Cd3Mn2SeTe4 (space group I-4m2) was studied in r2SCAN (remark: not the ground state), where its volume equals 32.5 Å³ per atom.

B20 AlPt (+1.6% biaxial strain in the (111) plane) was studied in EAM (force field), where its energy relative to the unstrained cell equals 2.273 meV/atom and its mean in-plane stress, positive in tension equals 1.440 GPa.

Within rev-vdW-DF2+U, copper chromium sulfide (Cu2CrS4) (space group I-42m) (at 8 GPa) is found to have a calculated smallest direct gap of 0.723 eV.

Within r2SCAN, Mg2SeTe3Zn2 (space group P-4m2) is found to have a formation energy of -0.84 eV per atom.